Computed values

LaYTa₂O₈ (C2) by PBEsol -> mean electron mass 1.32 m_e